Simulation summary

When Cs6OTe2 (space group Fm-3m) is calculated with r²SCAN (remark: without LO-TO splitting), the highest zone-center phonon is 246 cm⁻¹.

We ran BEEF-vdW on As2CdCs2Mg (space group P-4m2, No. 115) (remark: without LO-TO splitting) and found that its highest zone-center phonon is 241 cm⁻¹.

We ran GGA-PBEsol on CrFe4Pt (space group F-43m) (remark: doubtful; without LO-TO splitting) and found that its highest zone-center phonon is 361 cm⁻¹.

When Au2CoIn2 (space group P3m1, No. 156) is calculated with PET-OMat-S (machine-learned potential) (remark: without LO-TO splitting), the highest zone-center phonon is 174 cm⁻¹.

We ran GGA-PBEsol on Al2BaO7Sb2 (space group R32, No. 155) (remark: without LO-TO splitting) and found that its highest zone-center phonon is 971 cm⁻¹.

We ran GGA-PBEsol on IrCu2 (space group P-3m1) (remark: without LO-TO splitting) and found that its highest zone-center phonon is 256 cm⁻¹.

When chalcopyrite AuInTe2 is calculated with r²SCAN (remark: without LO-TO splitting), the highest zone-center phonon is 164 cm⁻¹.

We ran HSE on CdFHO (space group Pnma, No. 62) (remark: without LO-TO splitting) and found that its highest zone-center phonon is 3716 cm⁻¹.

When Ge2MoSi2Ti (space group Amm2, No. 38) is calculated with SevenNet-l3i5 (machine-learned potential) (remark: without LO-TO splitting), the highest zone-center phonon is 366 cm⁻¹.

When B2FeMn (space group Imm2, No. 44) is calculated with r²SCAN (remark: without LO-TO splitting), the highest zone-center phonon is 894 cm⁻¹.

We ran HSE on A15 Cr3Pt (at a pressure of 3 GPa) (remark: doubtful: the run may have ended in a false, metastable or unconverged electronic or spin state; without LO-TO splitting) and found that its highest zone-center phonon is 251 cm⁻¹.

When AsBiLu2 (space group R-3m, No. 166) is calculated with HISS+SOC (remark: without LO-TO splitting), the highest zone-center phonon is 171 cm⁻¹.